{"compound": "WC-type MoP", "method": "r2SCAN + SOC", "remark": "not checked against measurements", "squared Drude plasma frequency (ħω_p)² along a [eV²]": 26.9, "cc component of the squared intraband plasma frequency, (ħω_p,cc)² [eV²]": 37.0}
{"compound": "breithauptite (NiSb)", "space_group": "P63/mmc", "method": "GGA-PBEsol", "remark": "not checked against measurements", "squared Drude plasma frequency (ħω_p)² along a [eV²]": 42.7, "cc component of the squared intraband plasma frequency, (ħω_p,cc)² [eV²]": 36.0}
{"compound": "ScOs2 intermetallic", "space_group": "P63/mmc", "method": "r2SCAN + SOC", "remark": "not checked against measurements", "squared Drude plasma frequency (ħω_p)² along a [eV²]": 7.42, "cc component of the squared intraband plasma frequency, (ħω_p,cc)² [eV²]": 21.3}
{"compound": "L21 GaNi2Sc", "method": "RPBE", "remark": "not checked against measurements", "squared free-carrier (Drude) plasma energy [eV²]": 27.0}
{"compound": "CrB-type HfAl", "space_group": "Cmcm", "method": "r2SCAN meta-GGA", "remark": "not checked against measurements", "squared Drude plasma frequency (ħω_p)² along a [eV²]": 42.6, "ħ²ω_p² (Drude, E ∥ b) [eV²]": 12.7, "cc component of the squared intraband plasma frequency, (ħω_p,cc)² [eV²]": 14.6}
{"compound": "TaPd2", "space_group": "Immm", "method": "r2SCAN meta-GGA", "remark": "not checked against measurements", "squared Drude plasma frequency (ħω_p)² along a [eV²]": 41.7, "ħ²ω_p² (Drude, E ∥ b) [eV²]": 36.5, "cc component of the squared intraband plasma frequency, (ħω_p,cc)² [eV²]": 14.7}
{"compound": "CuBe2 intermetallic", "space_group": "Fd-3m", "method": "RPBE", "remark": "not checked against measurements", "squared free-carrier (Drude) plasma energy [eV²]": 32.5}
{"compound": "Ru", "method": "r2SCAN meta-GGA", "remark": "not checked against measurements", "squared Drude plasma frequency (ħω_p)² along a [eV²]": 74.4, "cc component of the squared intraband plasma frequency, (ħω_p,cc)² [eV²]": 93.7}
{"compound": "LiRhAl2 intermetallic", "space_group": "Fm-3m", "method": "GGA-PBEsol", "remark": "not checked against measurements", "squared free-carrier (Drude) plasma energy [eV²]": 51.7}
{"compound": "hexagonal WC", "space_group": "P-6m2", "method": "GGA-PBEsol", "remark": "not checked against measurements", "squared Drude plasma frequency (ħω_p)² along a [eV²]": 11.3, "cc component of the squared intraband plasma frequency, (ħω_p,cc)² [eV²]": 10.5}
{"compound": "tr6-CaSi2", "method": "r2SCAN meta-GGA", "remark": "not checked against measurements", "squared Drude plasma frequency (ħω_p)² along a [eV²]": 8.08, "cc component of the squared intraband plasma frequency, (ħω_p,cc)² [eV²]": 4.92}
{"compound": "CaPt5 intermetallic", "space_group": "P6/mmm", "method": "r2SCAN meta-GGA", "remark": "not checked against measurements", "squared Drude plasma frequency (ħω_p)² along a [eV²]": 22.3, "cc component of the squared intraband plasma frequency, (ħω_p,cc)² [eV²]": 33.6}